* ML TaOBr2 (structure type: NbOI2), with no polar displacement, on its own relaxed lattice: DFT-r2SCAN (remark: not checked against measurements; it has no polar well) energy relative to the polar phase 0.0 meV per 8-atom cell